Simulation summary

Q: What does DFT (r2SCAN) give for a Ga atom (bonded to 4 O; 3.81 Å from the defect) at an O vacancy holding two H (charge 0; as two H on metals; the missing O was bonded to 3 Ga; nearest metals Ga at 1.7 Å, Ga at 1.9 Å, Ga at 2.0 Å, Ga at 3.2 Å and Zn at 3.2 Å) in amorphous gallium-zinc oxide (5:1 Ga:Zn) (remark: such values missed their lab check; a learned potential made the glass; includes a lasting rearrangement of the glass)?
A: The gallium-71 quadrupolar coupling C_Q is 16.2 MHz and the asymmetry parameter η of the electric field gradient tensor is 0.73.

Task: estimate the hybrid DFT (HSE06) result for the Ti$_{\mathrm{Hf}}$-N$_{\mathrm{i}}$ complex in monoclinic HfO$_2$ in P2$_1$/c (charge 0, spin 1/2, about C1 symmetry, nucleus: O with 3 Hf at 2.05 to 2.09 Å, 3.17 Å from the atom with the most spin) (remark: this charge is never the stable one).
Answer: isotropic part of the ¹⁷O hyperfine tensor -8.25 MHz, anisotropic part b of the ¹⁷O hyperfine interaction (A∥ = a$_{iso}$ + 2b) -4.56 MHz, ¹⁷O C$_Q$ -1.24 MHz, η$_Q$ 0.87, local spin population from Voronoi analysis 0.024 electrons and net s-electron spin within the atom's projector augmented-wave sphere 0.001 electrons

Q: What does DFT (r2SCAN) give for Ru in Fm-3m (in compression along [100], other stresses relaxed) (remark: run without spin, though a magnetic state lies lower at the highest stress)?
A: The stored elastic energy at 0.8% strain in compression is 1.0 meV/atom, the stored elastic energy at 2% strain in compression is 5.9 meV/atom, the stored elastic energy at 4% strain in compression is 24.3 meV/atom, the stored elastic energy at 6% strain in compression is 57.6 meV/atom and the stored elastic energy at 8% strain in compression is 107.3 meV/atom.

Task: estimate the HSE06-D3(BJ)//r²SCAN+rVV10 result for the reaction O-AlMe(OiPr)* + N2H4 → O-Al(OiPr)(NHNH2)* + CH4 (co-reactant's ligand exchange; following O-H* + AlMe2(OiPr) → O-AlMe(OiPr)* + CH4; the grafted Al is bonded to one O and one OH of the surface) on α-cristobalite SiO2(101) with 4.9 single silanols per nm² (1.63 nm² cell) (remark: not checked against measurements).
Answer: energy of reaction ΔE$_r$ (reactants and products both separated) -0.61 eV, overall reaction energy at the most favourable site found (isolated reactants → isolated products) -1.08 eV, energy of reaction with all products still adsorbed, relative to the isolated reactants -0.79 eV and desorption energy E$_{des}$ of the gaseous product 0.18 eV